Computed values

compound; space group; theory; volume [Å³/atom]
LaPd3Sb2; No. 12; r2SCAN; 21.3